Calculations on Pd₂SeS₃ (Cc) with r2SCAN+rVV10 yield a V/N of 20.6 Å3/atom.